Simulation summary

r²SCAN+SOC predicts that a (110)-oriented surface of AuCu2Zn (No. 47) (13.1 Å thick layer) has a work function φ of 4.91 eV.
DFT (r2SCAN) predicts that the (100) surface of Co3NiCu3 (I4mm) (6.2 Å film) has a work function φ of 4.39 eV.